Simulation summary

| crystal | symmetry | system | functional | remark | result |
|---|---|---|---|---|---|
| hexagonal zirconium titanium gallium antimonide (Zr₃Ti₃GaSb₂) | P6̄2m, #189 | - | WC | doubtful: it includes the strain energy of another functional's geometry | formation energy -0.67 eV per atom |
| β-HfMo2O8 | C2/c | Se substituting for O (3-fold site), 1 in 32 | hybrid DFT (HSE06) | - | computed widest gap near the Fermi level 2.435 eV; computed gap between filled and empty levels 2.435 eV |
| monoclinic AgNCO | P2₁/m, #11 | Bi on the C site, site fraction 1/8 | DFT-LDA | doubtful: it includes the strain energy of another functional's geometry | substitution energy 3.35 eV |
| Zr2Ti2C3 | C2/m | - | PET-OMat-S (machine-learned potential) | without LO-TO splitting | highest zone-center phonon frequency 619 cm⁻¹ |